Computed values

Formula	Space group	Case	Theory	Remark	Result
GeSb2S4	R3m	-2.4% biaxial strain in the (0001) plane, other dimensions held	DFT (LDA)	-	E(ε) − E(0) 11.60 meV atom⁻¹; half-trace of the in-plane stress tensor (compression negative) -3.589 GPa
Hf2WVO8	C2/m	-3% biaxial strain in the (001) plane, other dimensions held	MACE-MPA-0 (machine-learned potential)	-	E(ε) − E(0) 31.36 meV atom⁻¹; half-trace of the in-plane stress tensor (compression negative) -14.00 GPa
Ti₂CN	R3̄m, #166	+1% biaxial strain in the (0001) plane	GFN1-xTB (tight binding)	-	E(ε) − E(0) 2.814 meV atom⁻¹; half-trace of the in-plane stress tensor (compression negative) 4.421 GPa
ZnIn5	R32	-0.5% biaxial strain in the (0001) plane	DFT (r2SCAN)	doubtful	E(ε) − E(0) 0.241 meV atom⁻¹
GeSi₄C₄Sn	Imm2, #44	+3% biaxial strain in the (001) plane	PET-OMat-S (machine-learned potential)	-	E(ε) − E(0) 16.38 meV atom⁻¹; half-trace of the in-plane stress tensor (compression negative) 6.530 GPa
NiSi3P4	I-42m	+4.5% uniaxial strain along [110], other dimensions held	DFT (LDA)	-	E(ε) − E(0) 20.65 meV atom⁻¹; uniaxial normal stress (compression negative) 8.326 GPa
cadmium sulfide	P6₃/mmc, #194	+1% biaxial strain in the (11-20) plane	PBEsol+D3	-	E(ε) − E(0) 1.546 meV atom⁻¹; half-trace of the in-plane stress tensor (compression negative) 1.265 GPa
TaSi₂C₃	P3m1, #156	+3% uniaxial strain along [0001], other dimensions held	PET-OMAD-S (machine-learned potential)	-	E(ε) − E(0) 13.38 meV atom⁻¹; uniaxial normal stress (compression negative) 11.99 GPa
Li₂TaSbO₆	R3, #146	+4.5% shear strain between [0001] and [11-20]	DFT-PBEsol	-	E(ε) − E(0) 8.202 meV atom⁻¹; shearing stress (τ) 5.563 GPa
Li₂HfWO₆	R3, #146	+3.6% uniaxial strain along [0001], other dimensions held	SevenNet-0 (machine-learned potential)	-	E(ε) − E(0) 9.550 meV atom⁻¹; uniaxial normal stress (compression negative) 7.556 GPa
MgCd₂ZnS₄	P3m1, #156	+1.5% biaxial strain in the (0001) plane, other dimensions held	PET-OMAD-S (machine-learned potential)	-	E(ε) − E(0) 4.234 meV atom⁻¹; half-trace of the in-plane stress tensor (compression negative) 1.933 GPa
ordered HgSe₀.₈Te₀.₂	I4̄m2, #119	+2% uniaxial strain along [001]	DFT (LDA)	-	E(ε) − E(0) 0.811 meV atom⁻¹; uniaxial normal stress (compression negative) 0.454 GPa
L12 lanthanum tristannide	Pm3̄m, #221	+1.5% uniaxial strain along [001]	DFT (LDA)	-	E(ε) − E(0) 1.070 meV atom⁻¹; uniaxial normal stress (compression negative) 0.806 GPa
MgCdZnO₃	Cm, #8	+3% uniaxial strain along [001], other dimensions held	DFT (LDA)	-	E(ε) − E(0) 5.310 meV atom⁻¹; uniaxial normal stress (compression negative) 4.363 GPa
Ti₂RuFeO₆	R3, #146	-0.75% uniaxial strain along [11-20]	PET-MAD-S 1.6 (machine-learned potential)	-	E(ε) − E(0) 0.176 meV atom⁻¹; uniaxial normal stress (compression negative) -0.990 GPa
Sn3SiGe4	P3m1	-3.6% biaxial strain in the (11-20) plane, other dimensions held	DFT-PBEsol	-	E(ε) − E(0) 33.55 meV atom⁻¹; half-trace of the in-plane stress tensor (compression negative) -5.647 GPa